Simulation summary

| Formula | Space group | Case | Theory | Remark | top zone-centre optical mode [1/cm] |
|---|---|---|---|---|---|
| BiLuO₄ | P2/c | - | r2SCAN | without LO-TO splitting | 652 |
| Ru₃W | P6₃/mmc | with the lattice vectors of TaRu₃ | SevenNet-l3i5 (machine-learned potential) | without LO-TO splitting | 206 |
| Ni₂PdCo | R3m | +2.4% (0001) biaxial strain, out-of-plane dimension fixed | EAM (force field) | without LO-TO splitting | 272 |
| La₂Cs₂SSe₃ | P3m1 | (0001) plane strained biaxially by -0.75% | r2SCAN | without LO-TO splitting | 236 |
| LaNaSeTe | R-3m | - | r2SCAN | without LO-TO splitting | 185 |
| Zn₄Au₂Pt₃Rh₃ | I4/mmm | under uniaxial strain of -2.4% in the [001] direction | r2SCAN | without LO-TO splitting | 240 |
| GaIn₆P₇ | R3m | - | PET-MAD-S 1.6 (machine-learned potential) | without LO-TO splitting | 361 |
| Mg3CdZn2Se6 | P3m1 | - | PET-MAD-S 1.6+D3(BJ) (machine-learned potential) | without LO-TO splitting | 338 |
| Sn₂AuInNi₂ | P4̄m2 | - | r2SCAN | without LO-TO splitting | 209 |
| Sn4Pb | I4/m | - | HSE06 | without LO-TO splitting | 90 |
| Ga₂InSbAs₂ | Imm2 | - | LDA | without LO-TO splitting | 249 |
| Al₃Ga₂Zr | P4̄m2 | - | PBEsol | without LO-TO splitting | 323 |
| Hg₅S₃SeTe | R3m | with the lattice vectors of Cd₅S₃SeTe | MACE-MPA-0 (machine-learned potential) | without LO-TO splitting | 257 |
| TaSrP₂O₈ | C2/m | (001) plane strained biaxially by +1% | r2SCAN | without LO-TO splitting | 1201 |
| LaPtGe₂Sn | I4mm | - | PBEsol | without LO-TO splitting | 230 |
| CaZn2PI3 | Pm | - | r2SCAN | without LO-TO splitting | 378 |
| SnTiS₃Se | Pm | - | r2SCAN+D3(BJ) | without LO-TO splitting | 347 |
| Al₃Cu₃NbTa | P4mm | (001) plane strained biaxially by -3% | PET-OMAD-S (machine-learned potential) | without LO-TO splitting | 383 |
| Bi₃Y₃La₃Te₂Se | Cm | - | r2SCAN | without LO-TO splitting | 156 |
| BiPb₂Sr | P4/mmm | - | PBEsol | without LO-TO splitting | 126 |
| AlInAsSb | R3m | - | PBEsol | without LO-TO splitting | 323 |
| chalcopyrite InCuTe₂ | - | shear strain of +5.4% between the [110] and [001] directions | PBEsol | without LO-TO splitting | 180 |
| RuLaNaH₆ | F4̄3m | shear strain of +4.5% between the [001] and [110] directions | r2SCAN | without LO-TO splitting | 1830 |
| SnNi | P6₃/mmc | under uniaxial strain of -0.75% in the [0001] direction | r2SCAN | without LO-TO splitting | 264 |
| Sr2MgAu | R3m | - | HSE06 | without LO-TO splitting | 244 |
| Ga₂Lu₂La | I4/mmm | - | r2SCAN | without LO-TO splitting | 217 |
| MnCr₂ | Cmcm | (010) plane strained biaxially by -1.6% | MEAM (force field) | without LO-TO splitting | 254 |
| Fe₂MnGd₂ | Immm | at p = 7.5 GPa | PBEsol | without LO-TO splitting | 252 |
| Al₂GaAs₃ | Pmn2₁ | - | r2SCAN | without LO-TO splitting | 383 |
| ordered Sn₀.₂₅Si₀.₇₅ | P2/m | - | PET-OMAD-S (machine-learned potential) | without LO-TO splitting | 467 |
| Ir₂MoTi₃ | Cmmm | (001) plane strained biaxially by -0.5% | MACE-MPA-0 (machine-learned potential) | without LO-TO splitting | 243 |
| Be₅HgCdS₇ | R3m | - | PET-OMAD-S+D3(BJ) (machine-learned potential) | without LO-TO splitting | 659 |